[HSE06] AlGa3GeO8 (space group Cm) (remark: doubtful: it includes the strain energy of another functional's geometry): mixing enthalpy with respect to C2/m Ga₄GeO₈ and C2/m Al₄GeO₈ = -1.274 meV atom⁻¹